Calculated properties

Task: estimate the transition-state theory on optB88-vdW//r²SCAN+rVV10 (no better than guessing on published processes) result for the initial uptake of MoCl5 after the inhibitor acetylacetone (enol) (100 Pa; a layer with a one-molecule gap in each cell wherever it stays) on clean Mo(110) vs. β-Si3N4(0001) bearing 6.0 OH/nm² and 6.0 NH/nm² (precursor partial pressure 10 Pa) (remark: r2SCAN+rVV10 missed its lab check on sticking probabilities; first steps on ideal surfaces, not a film's selectivity; the limits are for a further step that takes 1 s or no time; the slab has a lower form; this approach missed its lab check on selectivity; uptake on Mo(110) may be too high; uptake on hydroxylated Si3N4 may be too high).
Answer: lower-bound estimate of the decadic logarithm of the uptake-rate ratio of Mo(110) to hydroxylated Si3N4 at 250 °C 0.0 and upper limit of log10(uptake rate on Mo(110) / uptake rate on hydroxylated Si3N4) at 250 °C 4.1